the study of a molecule's splitting in DFT (r2SCAN, on a path from the gas that only a learned potential relaxed) run on Ti3Re2O10 (space group #136), (110) surface plane (remark: on (110)) finished: dissociative adsorption barrier of gas-phase NH3 (r2SCAN) = 0.00 eV
r2SCAN meta-GGA run on Al4GeSe3 (space group #164) finished: mass density = 3.42 g/cm^3, energy above the lowest-energy combination of other phases = 126 meV per atom, E_coh per atom = 3.78 eV/atom, electronic DOS g(E_F) = 0.09 per eV per atom